Relaxed structures from a DFT study of Al on Hf's site next to interstitial Cu in HfO2 (P21/c)

They can include metastable forms, forms that only their symmetry keeps from distorting, and reference structures, such as a clean host or a free molecule. Many lattices were held, and may come from another functional. Learned potentials proposed many of the starting structures, and made any amorphous part.

A supercell with the defect (1 Al, 1 Cu, 47 Hf and 96 O atoms, charge -2), relaxed in r2SCAN:
145
Lattice="-4.2489 10.3633 -5.2169 4.2489 10.3633 5.2169 11.0918 -5.1816 -5.2374" pbc="T T T"
Hf 7.732 5.394 -8.927
O 6.172 6.535 -7.95
O 6.668 3.843 -7.745
O 6.669 9.065 -7.726
O 8.51 0.887 -7.168
O 8.461 11.244 -7.053
O 3.364 6.038 -7.025
O 8.459 6.016 -7.002
Hf 5.099 4.964 -6.743
Hf 5.062 10.127 -6.74
Hf 7.328 2.337 -6.362
Hf 2.192 7.553 -6.321
Hf 7.295 7.564 -6.32
O 9.073 3.368 -6.05
O 9.024 8.634 -6.055
O 9.005 -1.683 -6.021
O 3.941 3.469 -6.006
O -1.219 8.621 -6.017
O 3.951 8.583 -6.037
O 10.912 1.231 -5.44
O 5.774 1.281 -5.354
O 0.624 6.433 -5.36
O 5.741 11.633 -5.4
O 10.84 11.611 -5.365
O 10.838 -3.925 -5.346
O 5.737 6.445 -5.334
O 10.838 6.385 -5.332
O 0.578 11.608 -5.289
O 6.271 3.964 -5.161
O 1.113 9.093 -5.095
O 6.229 9.117 -5.114
O 8.361 1.439 -4.686
Al 9.888 2.503 -4.558
O 2.933 6.904 -4.421
O 8.032 6.945 -4.421
O -2.197 12.092 -4.381
O 2.926 12.094 -4.42
O 8.05 12.096 -4.45
Hf 9.764 13.177 -4.161
Hf 9.759 -2.345 -4.138
Hf 4.763 2.797 -4.084
Hf -0.467 7.983 -4.138
Hf 4.66 7.985 -4.129
Hf 9.764 7.994 -4.141
Hf -0.456 13.162 -4.118
Hf 4.638 13.168 -4.146
Hf 11.978 10.572 -3.754
Hf 11.982 0.257 -3.731
Hf 11.926 5.339 -3.692
Hf 1.767 5.383 -3.722
Hf 6.899 5.412 -3.686
Hf 1.755 10.603 -3.709
Hf 6.887 10.603 -3.728
Hf 6.869 15.758 -3.706
Hf 6.882 0.317 -3.633
O 8.711 4.381 -3.493
O 8.584 -0.885 -3.381
Cu 7.632 2.782 -3.376
O 3.442 4.289 -3.416
O -1.642 9.484 -3.402
O 3.478 9.495 -3.431
O 8.602 9.506 -3.432
O 3.476 14.673 -3.42
O 8.597 14.674 -3.423
O 10.461 1.537 -2.912
O 0.186 6.517 -2.767
O 5.32 11.7 -2.752
O 10.417 11.697 -2.755
O 5.093 1.268 -2.659
O 5.297 6.561 -2.715
O 10.414 6.57 -2.729
O 0.177 11.695 -2.692
O 5.304 16.871 -2.74
O 5.775 -1.351 -2.498
O 0.659 3.838 -2.5
O 0.674 9.049 -2.472
O 5.809 9.056 -2.506
O 10.913 9.055 -2.514
O 0.672 14.209 -2.491
O 5.793 14.21 -2.485
O 5.646 3.991 -2.443
O 11.048 4.039 -2.32
O 2.449 0.831 -1.767
O 2.48 6.077 -1.841
O 7.631 6.075 -1.825
O 12.774 6.123 -1.843
O 2.52 11.246 -1.826
O 7.641 11.256 -1.832
O 2.5 16.412 -1.818
O 7.534 0.701 -1.66
Hf -0.901 4.952 -1.56
Hf 4.219 -0.22 -1.5
Hf 4.161 4.986 -1.487
Hf 9.363 4.958 -1.547
Hf -0.917 10.106 -1.475
Hf 4.244 10.165 -1.544
Hf 9.351 10.153 -1.523
Hf -0.908 15.327 -1.542
Hf 4.221 15.317 -1.531
Hf 6.419 2.396 -1.16
Hf 11.535 2.426 -1.159
Hf 1.311 2.369 -1.078
Hf 1.35 7.581 -1.114
Hf 6.441 7.562 -1.099
Hf 11.551 7.572 -1.099
Hf 1.314 12.712 -1.081
Hf 6.483 12.749 -1.073
Hf 1.32 17.919 -1.103
O 3.011 3.458 -0.785
O 8.155 3.482 -0.813
O 13.295 3.466 -0.824
O 3.054 8.674 -0.813
O 8.15 8.668 -0.813
O 3.03 13.816 -0.823
O 9.997 6.441 -0.127
O 4.874 6.462 -0.113
O 4.887 11.628 -0.133
O 0.235 3.928 0.116
O 5.329 3.934 0.131
O 10.456 3.913 0.149
O 5.366 9.121 0.103
O 10.457 9.134 0.101
O 0.233 14.263 0.1
O 5.344 14.278 0.104
O 0.258 19.471 0.11
O 0.183 8.973 0.202
O 2.117 6.883 0.766
O 7.197 6.891 0.784
O 12.304 6.9 0.792
O 2.064 12.046 0.783
O 7.222 12.064 0.796
O 2.073 17.247 0.767
Hf 3.8 8.006 1.08
Hf 8.919 8.008 1.079
Hf 3.771 13.141 1.066
Hf 6.008 5.4 1.509
Hf 6.032 10.591 1.521
O 2.607 4.321 1.801
O 2.601 9.487 1.8
O 7.694 9.451 1.82
O 2.595 14.638 1.776
O 4.434 6.515 2.485
O 4.435 11.695 2.479
O 4.916 9.026 2.71
Hf 3.352 10.162 3.681
